Simulation summary

C₁₀H₈Cl₂CuN₂ (C2/c, No. 15) by DFT-HSE06 → size of the largest magnetic moment inside any copper atomic sphere 0.69 μB
Sr₂CoRhO₆ (C2/m, No. 12) by DFT-HSE06 → size of the largest magnetic moment inside any cobalt atomic sphere 3.01 μB, size of the largest magnetic moment inside any rhodium atomic sphere 1.06 μB, size of the largest magnetic moment inside any oxygen atomic sphere 0.25 μB